{"formula": "Mn5Mo", "sg": "C2/m", "xc": "DFT-PBEsol", "formation energy [eV/atom]": 0.11}
{"formula": "CoNi3Mn4", "sg": "Im-3m", "xc": "hybrid DFT (HSE06)", "formation energy [eV/atom]": -0.37}
{"formula": "GaAl4N5", "sg": "I-4", "xc": "DFT (r2SCAN)", "formation energy [eV/atom]": -1.42}
{"formula": "Nb3WS8", "sg": "C2/m", "xc": "optB88-vdW", "remark": "doubtful: it includes the strain energy of another functional's geometry", "formation energy [eV/atom]": -1.06}